DFT results

DFT (PBEsol) predicts that Ti2InC MAX phase ((10-10) in-plane biaxial strain of +3.6%) has a density of states within about 0.2 eV of the Fermi level of 0.334 states/eV per atom, an energy relative to the unstrained cell of 34.12 meV/atom and a mean in-plane stress, positive in tension of 9.588 GPa.
LDA+U predicts that rutile VO2 [P42/mnm] has a density of states within about 0.2 eV of the Fermi level of 0.549 states/eV per atom, a spin polarisation near the Fermi level of 100 % and a largest spin moment on one atom of 1.137 μB.
DFT (PBEsol) predicts that TiAuZnAl [No. 47] has a density of states within about 0.2 eV of the Fermi level of 0.549 states/eV per atom and a mean Fermi velocity of 4.471 10⁵ m/s.
AM05 predicts that GaAuBi2 [No. 160] has a density of states within about 0.2 eV of the Fermi level of 0.544 states/eV per atom and a mean Fermi velocity of 5.836 10⁵ m/s.
GAM predicts that Pt2CuAl [No. 139] has a density of states within about 0.2 eV of the Fermi level of 0.223 states/eV per atom and a mean Fermi velocity of 10.24 10⁵ m/s.
hybrid DFT (HSE06) gives La2Ge2Te [No. 166] a density of states within about 0.2 eV of the Fermi level of 0.293 states/eV per atom.
SCAN+rVV10 gives PtAu3 [No. 123] (at the lattice parameters of NiAu3) a density of states within about 0.2 eV of the Fermi level of 0.325 states/eV per atom and a mean Fermi velocity of 9.594 10⁵ m/s.
DFT-LDA gives BaScCu2Ge2 [No. 164] (at the lattice parameters of BaYCu2Ge2) a density of states within about 0.2 eV of the Fermi level of 0.431 states/eV per atom.
DFT-LDA gives TiMoGe2Si2 [No. 38] (+2% [001] uniaxial strain) a density of states within about 0.2 eV of the Fermi level of 0.438 states/eV per atom, an energy relative to the unstrained cell of 5.347 meV/atom and a uniaxial stress, positive in tension of 5.993 GPa.
hybrid DFT (HSE06) gives Nb2SiSb3 [No. 115] a density of states within about 0.2 eV of the Fermi level of 0.246 states/eV per atom.
r2SCAN+SOC gives V3TaRu2 [No. 123] a density of states within about 0.2 eV of the Fermi level of 1.099 states/eV per atom.
DFT-LDA gives Si4GeSn3 [No. 25] (at 2 GPa) a density of states within about 0.2 eV of the Fermi level of 0.045 states/eV per atom.
hybrid DFT (HSE06) predicts that MnFeSn2 [Fm-3m] has a density of states within about 0.2 eV of the Fermi level of 0.415 states/eV per atom, a spin polarisation near the Fermi level of -23.50 % and a largest spin moment on one atom of 4.458 μB.
LAK gives IrO2 [No. 136] ((110) in-plane biaxial strain of -3.6%, no out-of-plane cell relaxation) a density of states within about 0.2 eV of the Fermi level of 0.433 states/eV per atom.
PBEsol+SOC gives LaAuSi2 [R-3m] (on the lattice of LaRhSi2) a density of states within about 0.2 eV of the Fermi level of 0.166 states/eV per atom and a mean Fermi velocity of 4.558 10⁵ m/s.
BEEF-vdW predicts that Mg2ZrZn6 [No. 191] has a density of states within about 0.2 eV of the Fermi level of 0.474 states/eV per atom.
DFT (PBEsol) gives TaVCN [No. 44] a density of states within about 0.2 eV of the Fermi level of 0.719 states/eV per atom, a mean Fermi velocity of 2.466 10⁵ m/s, a shear modulus (Hill average) of 215.3 GPa, a Young's modulus (Hill average) of 529.1 GPa, a Drude plasma energy (mean over directions) of 3.939 eV and a resistivity times mean free path, ρλ (mean over directions) of 9.450 10⁻¹⁶ Ω m².
MS0 predicts that AgAl [No. 123] has a density of states within about 0.2 eV of the Fermi level of 0.371 states/eV per atom and a mean Fermi velocity of 9.564 10⁵ m/s.
HSEsol predicts that Ti2ZnGe [No. 123] has a density of states within about 0.2 eV of the Fermi level of 0.433 states/eV per atom, a mean Fermi velocity of 5.641 10⁵ m/s, a shear modulus (Hill average) of 85.06 GPa, a Young's modulus (Hill average) of 212.6 GPa, an elastic constant C11 of 220.0 GPa and an elastic constant C12 of 100.3 GPa.
hybrid DFT (HSE06) predicts that Pt2AgGa2 [No. 164] has a density of states within about 0.2 eV of the Fermi level of 0.291 states/eV per atom.
DFT-LDA gives Al4N2PAs [No. 160] a density of states within about 0.2 eV of the Fermi level of 0.091 states/eV per atom.
DFT-LDA gives TiCu5 [No. 216] a density of states within about 0.2 eV of the Fermi level of 0.698 states/eV per atom.
OFR2 predicts that MgTaIr2 [P4/mmm] has a density of states within about 0.2 eV of the Fermi level of 0.554 states/eV per atom and a mean Fermi velocity of 5.827 10⁵ m/s.
optB88-vdW predicts that Mn2CoMoO6 [No. 146] (remark: doubtful) has a density of states within about 0.2 eV of the Fermi level of 0.341 states/eV per atom, a spin polarisation near the Fermi level of -61.46 % and a largest spin moment on one atom of 2.178 μB.
r2SCAN+rVV10 predicts that W2CoPt [No. 25] has a density of states within about 0.2 eV of the Fermi level of 0.516 states/eV per atom and a mean Fermi velocity of 4.982 10⁵ m/s.
DFT (PBEsol) predicts that WMnNiAl [No. 216] (shear strain of +1.5% between the [001] and [110] directions) has a density of states within about 0.2 eV of the Fermi level of 1.155 states/eV per atom, a mean Fermi velocity of 2.515 10⁵ m/s, an energy relative to the unstrained cell of 1.053 meV/atom and a shear stress of 1.798 GPa.
DFT-LDA gives Ruddlesden-Popper Sr2MnO4 (remark: not the ground state) a density of states within about 0.2 eV of the Fermi level of 0.235 states/eV per atom, a spin polarisation near the Fermi level of 94.56 % and a largest spin moment on one atom of 2.544 μB. In experiments on it, the ordered moment is 2.42 μB (K2NiF4 type, for Mn, along c, neutron diffraction).
MS2 predicts that W2B [No. 140] has a density of states within about 0.2 eV of the Fermi level of 0.567 states/eV per atom.
optB88-vdW predicts that YTe [P4/nmm] has a density of states within about 0.2 eV of the Fermi level of 0.527 states/eV per atom and a mean Fermi velocity of 5.307 10⁵ m/s.
DFT (r2SCAN) gives Ag8CuNi [No. 65] ((001) in-plane biaxial strain of +1.5%) a density of states within about 0.2 eV of the Fermi level of 0.294 states/eV per atom, an energy relative to the unstrained cell of 2.088 meV/atom and a mean in-plane stress, positive in tension of 1.336 GPa.
hybrid DFT (HSE06) gives V3Mo5 [P4/mmm] (-0.5% biaxial strain in the (001) plane) a density of states within about 0.2 eV of the Fermi level of 0.453 states/eV per atom, an energy relative to the unstrained cell of 1.093 meV/atom and a mean in-plane stress, positive in tension of -2.709 GPa.
SCAN+rVV10 gives B2 VRu [No. 221] a density of states within about 0.2 eV of the Fermi level of 1.442 states/eV per atom and a mean Fermi velocity of 3.280 10⁵ m/s.